Simulation summary

Q: What does transition-state theory on r²SCAN+rVV10 give for H2O adsorbed on a full inhibitor layer of benzotriazole (bound by benzotriazole + OH* → C6H4N3* + H2O; 4.2 per nm²) on a-HfO₂ (6.7 OH/nm²) (in-plane cell area 1.19 nm², pressure of the gas 10 Pa) (remark: this method missed its lab check on layers' densities and losses; one patch of a glass that a learned potential made)?
A: The log10 of the equilibrium fractional coverage by the intact molecule, ignoring reactions (250 °C) is -2.3.

Task: estimate the optB88-vdW//r²SCAN+rVV10 result for Si(NCO)4 adsorbed on a full inhibitor layer of aniline (bound by aniline → C6H6N* + ½ H2; 5.4 per nm²), less one molecule per cell, on bare Cu(111) (1.48 nm² cell) (remark: not checked against measurements).
Answer: molecular adsorption energy (negative if bound) -0.61 eV

Task: estimate the transition-state theory on optB88-vdW//r²SCAN+rVV10 result for the reaction Hf(NO3)4 → HfN4O12* (with its ring open) at a full inhibitor layer of acetic acid (bound by AcOH → C2H3O2* + ½ H2; 7.4 per nm²) on clean (110) surface of tungsten (in-plane cell area 1.48 nm², pressure of the gas 10 Pa) (remark: not checked against measurements; from a constrained structure, not a true saddle; its electronic state is in doubt; other bonds change too; the inhibitors move aside, over an unknown barrier; the top may be a constrained point on the way into the layer; with estimated vibrations).
Answer: log10 of the reverse rate constant in s⁻¹ (250 °C) -18.0 and log10 of the reaction probability per collision (250 °C) -12.7

Task: estimate the ωB97M-V//r²SCAN+rVV10 result for tris(acetylacetonato)rhodium adsorbed on a-Si₃N₄ with 4.3 NH₂/nm² and 4.3 NH/nm² (in-plane cell area 2.33 nm²) (remark: not checked against measurements; one patch of a glass that a learned potential made; the slab has a lower form).
Answer: molecular adsorption energy (negative if bound) -1.19 eV

Task: estimate the transition-state theory on rev-vdW-DF2//r²SCAN+rVV10 result for the reaction Ru(EtCp)2 → C14H17Ru* + H* (by C-H scission; Ru(EtCp)2 = bis(ethylcyclopentadienyl)ruthenium) at a full inhibitor layer of acetic acid (bound by AcOH → C2H3O2* + ½ H2; 6.8 per nm²), less one molecule per cell, on clean (0001) surface of cobalt (in-plane cell area 1.47 nm², pressure of the gas 10 Pa) (remark: not checked against measurements; with estimated vibrations).
Answer: Arrhenius activation energy of the reaction from the adsorbed state (250 °C) 1.15 eV and log10 of the rate constant of the reaction from the adsorbed state in s⁻¹ (250 °C) 2.0

Task: estimate the transition-state theory on rev-vdW-DF2//r²SCAN+rVV10 result for the reaction MoCl5 → MoCl4* + Cl* at a full inhibitor layer of butylphosphonic acid (bound by BuPO3H2 → PC4H10O3* + ½ H2; 5.2 per nm²) on bare TaN(100) (cubic, distorted) (in-plane cell area 1.54 nm², pressure of the gas 10 Pa) (remark: not checked against measurements; a structure isn't fully relaxed; each molecule is taken to wait as the bound ion; from a constrained structure, not a true saddle; its electronic state is in doubt; the adsorbed precursor is ionized, so this holds only at about one per cell; the ideal slab's distortion is peculiar to this cell; with estimated vibrations).
Answer: log10 of the rate constant of the reaction from the adsorbed state in s⁻¹ (400 °C) -33.7

Q: What does transition-state theory on HSE06-D3(BJ)//r²SCAN+rVV10 give for the reaction O-H* + Ru(EtCp)2 → O-Ru(EtCp)* + EtCpH (Ru(EtCp)2 = bis(ethylcyclopentadienyl)ruthenium) at a full inhibitor layer of butanethiol (bound by BuSH + OH* → C4H9S* + H2O; 5.8 per nm²) on hydroxylated hexagonal La₂O₃(0001) (10.0 OH/nm²) (in-plane cell area 1.20 nm², pressure of the gas 10 Pa) (remark: not checked against measurements; crowded by its periodic images; from a constrained structure, not a true saddle; the slab has a lower form; the surface has many forms, and lower ones may exist; with estimated vibrations)?
A: The log10 of the rate constant of the reaction from the adsorbed state in s⁻¹ (250 °C) is -108.3.

Q: What does transition-state theory on r²SCAN+rVV10 give for the reaction O-H* + Mo(MeCp)(CO)2(NO) → O-Mo(CO)2(NO)* + MeCpH (Mo(MeCp)(CO)2(NO) = dicarbonyl(methylcyclopentadienyl)(nitrosyl)molybdenum) on a-Ta₂O₅ (4.7 OH/nm²) (in-plane cell area 1.27 nm², pressure of the gas 10 Pa) (remark: this method missed its lab check on sticking probabilities; an upper limit; one patch of a glass that a learned potential made; the slab has a lower form)?
A: The Arrhenius activation energy of the reaction from the adsorbed state (250 °C) is 1.14 eV, the log10 of the prefactor of the reaction from the adsorbed state in s⁻¹ (250 °C) is 13.2, the log10 of the rate constant of the reaction from the adsorbed state in s⁻¹ (250 °C) is 2.2 and the log10 of the reaction probability per collision (250 °C) is -5.2.